DFT results

tetragonal ordered Ga<sub>0.5</sub>Al<sub>0.5</sub>Sb (I-42d, tetragonal) by HSE06+D3 -> calculated direct gap E<sub>g</sub>^dir 1.63 eV, calculated band gap with SOC 1.26 eV, theoretical density 5.07 g/cm3, decomposition energy ΔE<sub>d</sub> (compound minus competing phases) 5 meV/atom
monoclinic Ge<sub>3</sub>Li<sub>4</sub>Mg<sub>4</sub>Se<sub>12</sub> (Pc, monoclinic) by HSE06 -> calculated direct gap E<sub>g</sub>^dir 2.78 eV, calculated band gap with SOC 2.69 eV
tetragonal In<sub>3</sub>Zr (I4/mmm, tetragonal) by r2SCAN -> formation enthalpy -0.34 eV atom⁻¹
ScZr3Fe2Al6 (R3m) by r2SCAN -> theoretical density 4.82 g/cm3, decomposition energy ΔE<sub>d</sub> (compound minus competing phases) 12 meV/atom, cohesive energy of the solid 4.82 eV atom⁻¹, D(E<sub>F</sub>) 0.64 per eV per atom